Calculations on Sc<sub>2</sub>AlBN<sub>4</sub> in Cm, No. 8 (in the Ga<sub>2</sub>AlBN<sub>4</sub> lattice) with rev-vdW-DF2 yield an electron effective mass of 1.03 m_e. Calculations on AuGaCl4 in C2/m (at 1 GPa) with PBE+D3(BJ) yield an electron effective mass of 0.39 m_e.